When NiPt2Au9 (C2/m, No. 12) (biaxial ε_∥ = -1.5%, (001) plane) is calculated with HSE06, the calculated band gap is 0.00 eV. When Ta2Nb2AsN3 (Pmm2, No. 25) (biaxial ε_∥ = -1.6%, (001) plane) is calculated with BEEF-vdW, the density of states within about 0.2 eV of the Fermi level is 0.182 states/eV per atom, the energy relative to the unstrained cell is 11.50 meV/atom and the mean in-plane stress, positive in tension is -8.960 GPa. When In2Ga3P3O3 (Pmm2, No. 25) is calculated with r2SCAN, the formation energy is -0.95 eV per atom. When MgZn2S3 (P63mc) is calculated with LDA, the formation energy is -1.09 eV per atom.